Sc3AgAl2 (space group #123) was studied in DFT (PBEsol) (remark: doubtful), where its N(E) within ~0.2 eV of EF equals 0.659 states/eV per atom.
Within DFT (PBEsol), Ta2W2Nb (space group #107) is found to have a N(E) within ~0.2 eV of EF of 0.841 states/eV per atom, a Voigt–Reuss–Hill shear modulus of 66.51 GPa, an E_VRH of 182.8 GPa, an elastic tensor component C11 of 363.1 GPa, an elastic tensor component C12 of 183.4 GPa and an elastic tensor component C13 of 181.9 GPa.